First-principles data

compound; space group; method; Co d-band mismatch vs. Pd (occupied states) [eV]
magnesium cobalt boride MgCo6B6; Cmmm; DFT (r2SCAN); 0.51